crystal	symmetry	method	result
4H-SiC, doped with 10^20 cm⁻³ Al, grown at 2200 °C with anion share 1	-	VASP (PBEsol)	log10 of the hole concentration in cm⁻³ 19.40; acceptor ionization energy 0.160 eV; log₁₀ of the concentration of compensating charges in cm⁻³ 15.8; dopant supersaturation -0.695 eV
Ca2AlTaO6	P21/c	DFT (r2SCAN)	crystallographic density D_x 5.76 g/cm³; decomposition energy (negative if stable) -31 meV atom⁻¹; cohesive energy E_c 6.64 eV atom⁻¹